{"compound": "Zr2TiGeO8", "space_group": "Cmmm", "system": "P substituting for O (next to 1 Ge and 2 Zr), 1 in 32", "method": "MACE-MPA-0 (machine-learned potential)", "substitutional energy [eV]": 6.68}
{"compound": "SrPdP", "space_group": "I41md", "method": "MS1", "calculated bandgap [eV]": 0.00}
{"compound": "FeSeS", "space_group": "P2_1/c", "method": "WC", "calculated max. energy gap near E_F [eV]": 0.460, "calculated electronic gap between occupied and empty levels [eV]": 0.460}
{"compound": "RuPt4Pd", "space_group": "P4/mmm", "method": "DFT (PBEsol)", "min. optical phonon freq. at Γ (imag. as negative) [cm⁻¹]": 62.32}
{"compound": "CsNaPH", "space_group": "P3m1", "system": "calcium-for-sodium substitution (Ca_Na), 1-in-9 replacement", "method": "DFT-LDA", "remark": "doubtful: the moment doesn't fit the electron count, so bands are partly filled on this k-mesh", "calculated max. energy gap near E_F [eV]": 0.621, "calculated electronic gap between occupied and empty levels [eV]": 0.000}
{"compound": "MnCl4", "space_group": "P2/c", "method": "rVV10", "maximum site-projected spin moment [μB]": 2.605}
{"compound": "γ-Ni2SiO4", "system": "scandium-for-nickel substitution (Sc_Ni), 1-in-16 replacement", "method": "r2SCAN meta-GGA", "unit cell dimension a [Å]": 8.074, "average distance from the dopant site to its 6 nearest neighbors [Å]": 2.093, "relative change in volume per atom [%]": 1.208}
{"compound": "Ag5Cu2 (11-20)", "space_group": "R-3m", "system": "4.2 Å thick film", "method": "EAM (force field)", "γ_surf [J m⁻²]": 1.22}
{"compound": "La3LuO6", "space_group": "Cm", "method": "HSE06 hybrid DFT", "calculated bandgap [eV]": 5.40}
{"compound": "Sn3Si6C (010)", "space_group": "Imm2", "system": "3.9 Å thick film", "method": "HSE06 hybrid DFT", "remark": "doubtful: it includes the strain energy of another functional's geometry", "γ_surf [J m⁻²]": 0.85}
{"compound": "Cd3In2GeO8", "space_group": "Cm", "system": "neutral lithium in an interstitial position (Li_i), 28-atom simulation cell, with respect to the elemental phases", "method": "HSE06 hybrid DFT", "remark": "doubtful: it includes the strain energy of another functional's geometry", "ΔE_f [eV]": -0.81}
{"compound": "ordered ZnS0.125Se0.875", "space_group": "Cm", "system": "neutral antisite sulfur on the selenium sublattice (S_Se) (site 5 of 5), 32-atom simulation cell, with respect to the elemental phases", "method": "vdW-DF2", "remark": "doubtful: it includes the strain energy of another functional's geometry", "ΔE_f [eV]": -0.88}
{"compound": "Sc3Zn4Al2 (001)", "space_group": "C2/m", "system": "14.5 Å thick film", "method": "N12", "remark": "doubtful: it includes the strain energy of another functional's geometry", "γ_surf [J m⁻²]": 1.37}
{"compound": "CaPt2In", "space_group": "P6_3/mmc", "system": "zirconium-for-calcium substitution (Zr_Ca), 1-in-8 replacement", "method": "N12", "electronic DOS in a window of about ±0.4 eV centered on the Fermi energy [states/eV per atom]": 0.446}
{"compound": "TiMnFeAl", "space_group": "F-43m", "method": "DFT (PBEsol)", "min. optical phonon freq. at Γ (imag. as negative) [cm⁻¹]": 230.2}
{"compound": "TiPtGa", "space_group": "P6_3/mmc", "system": "hafnium-for-titanium substitution (Hf_Ti), 1-in-12 replacement", "method": "DFT (PBEsol)", "electronic DOS in a window of about ±0.4 eV centered on the Fermi energy [states/eV per atom]": 0.635}